Calculated properties

With HSE06 on r2SCAN geometries, we obtain for an In atom (bonded to 6 O; 3.85 Å from the defect) at an O vacancy holding one H (charge -1; as H on metal; the missing O was bonded to 2 In, 1 Ga and 1 Zn; nearest metals Zn at 1.8 Å, Ga at 1.9 Å, In at 2.0 Å, In at 2.6 Å and In at 3.8 Å) in low-density a-InGaZnO₄ model with ρ = 5.24 g·cm⁻³ (remark: such values missed their lab check, which had only other elements; a learned potential made the glass; it may ionize in a larger cell; metals trap two of the electrons, and in HSE06 such forms are almost never as stable as charge +1) a ¹¹⁵In C_Q of -181 MHz.
Calculations on an In atom (neighbours O at 2.12, 2.13, 2.14, 2.15 and 2.25 Å; nearest metal In at 3.23 Å; 2.0 Å from the defect) at an O vacancy (charge +2; the missing O was bonded to 4 In; nearest metals In at 2.0 Å, In at 2.4 Å, In at 2.5 Å, In at 2.7 Å and In at 3.2 Å) in non-crystalline In₂O₃ with HSE06 on r2SCAN geometries (remark: such values missed their lab check, which had only other elements; a learned potential made the glass; includes a lasting rearrangement of the glass) yield a ¹¹⁵In C_Q of -204 MHz and a quadrupolar asymmetry of 0.86.